DFT results

a shorted MIM capacitor with a wurtzite Al0.67Sc0.33N(0001) dielectric and Pt(111) electrodes (8 cation planes thick, ordered alloy with zigzag chains of the rarer cation, fcc Pt strained to fit the film, abrupt single-domain model, with 1/3 N removed and 1/3 O added for each outermost cation at its top interface, at the top electrode) was studied in spin-polarized r2SCAN+rVV10 on geometries relaxed without spin (remark: the same calculation in r2SCAN+rVV10 missed its lab check; includes any change in the interface's bonding), where its electron barrier change ΔΦn upon polarization switching (away from the electrode minus toward it) equals 0.54 eV.
Within one-shot HSE06 on r2SCAN+rVV10 orbitals and geometries, an M-phase (P21/c) HfO2 (-111) film with 5 layers of metal ions and vacuum on both sides (pristine surfaces, ε_biaxial = +1.5%) (remark: not checked against measurements; the k-mesh can miss a band edge) is found to have an Eea relative to the bulk conduction-band edge (mean of both sides) of 2.14 eV.
Within LAK on r2SCAN geometries, an O atom (bonded to 3 Ga at 1.87 to 1.93 Å) (the lower in coupling of 2 such) in amorphous Ga-Zn oxide (Ga:Zn = 2:1) (defect-free, quenched sample 1) (remark: such values missed their lab check; a learned potential made the glass) is found to have an oxygen-17 quadrupolar coupling C_Q of 5.19 MHz.
A Ga atom (bonded to 4 O at 1.79 to 1.87 Å) in amorphous GaZnO_x (Ga/Zn = 5/1) (sample 2, generated by quenching, no defect introduced) was studied in r2SCAN meta-GGA (remark: such values missed their lab check; a learned potential made the glass), where its ⁷¹Ga quadrupole coupling constant (C_Q) equals -18.0 MHz and its asymmetry parameter η of the electric field gradient tensor equals 0.85.
an isolated neutral Mn–Mo atom pair (lowest-energy state found, classical scattering from the repulsive branch, as a function of c.m. collision energy) was studied in scalar-relativistic LDA (remark: not checked against measurements), where its cross section for momentum transfer at an energy of 100 eV equals 3.46 Å², its cross section for momentum transfer at an energy of 300 eV equals 2.30 Å², its cross section for momentum transfer at an energy of 1000 eV equals 1.34 Å² and its cross section for momentum transfer at an energy of 3000 eV equals 0.702 Å².
CH3CH2CH3 adsorbed on Co/Si-terminated CoSi(100) was studied in detailed balance with unit sticking on rev-vdW-DF2 (remark: this method missed its lab check on binding energies), where its common logarithm of the desorption rate coefficient k_des in s⁻¹ at 200 °C equals 10.4, its common logarithm of the desorption rate coefficient k_des in s⁻¹ at 300 °C equals 11.1 and its common logarithm of the desorption rate coefficient k_des in s⁻¹ at 400 °C equals 11.7.
Within r2SCAN meta-GGA, the N_O defect in a-In-Zn-O (In/Zn = 1/1) (at an O site originally bonded to Zn at 1.96 Å, In at 2.09 Å, In at 2.14 Å, Zn at 2.22 Å, Fermi level at the conduction band minimum, against ½N2 and ½O2) (remark: a learned potential made the glass; not checked against measurements, and a related check on crystals missed; a single hole may be bound too weakly; one site in one model) is found to have an E_f (q = 0) of 4.51 eV.
The band of the C-H stretch of CH3 bonded to N (the lower in wavenumber of 2 such; one mode per cell) at the reacting site after the step N-H* + Hf(NEtMe)4 → N-Hf(NEtMe)3* + HNEtMe on SiO2(101) (α-cristobalite, 4.9 NH2/nm²) (supercell cross-section 1.6 nm²) was studied in rev-vdW-DF2 (remark: one of several forms of this termination; the product may have lower forms), where its average interatomic distance in the bonds that stretch equals 1.113 angstrom.